First-principles data

| Compound | Symmetry | Functional | Result |
|---|---|---|---|
| tetragonal TiVO4 | I41md | r2SCAN+U | conduction-band effective mass 2.60 m0 |
| tetragonal ScNiAlN | P4/nmm | DFT (r2SCAN) | absorption cross section per unit volume of a small sphere in water from 400 to 700 nm 20 μm²/μm³; absorption cross section per unit volume of a small sphere in water from 700 to 1350 nm 12 μm²/μm³ |
| monoclinic Cs2CoAt4 | P21/m | r2SCAN+rVV10 | formation energy relative to the convex hull 0.0 meV atom⁻¹; mass per unit volume 5.81 g/cm3; E_form (SOC) -0.854 eV atom⁻¹ |
| MgPdIn4 | I4/mcm | DFT (r2SCAN) | elastic constant C11 92.9 GPa; elastic constant C12 44.9 GPa; elastic constant C13 48.9 GPa; elastic constant C33 108 GPa; elastic constant C44 20.0 GPa; elastic constant C66 26.8 GPa |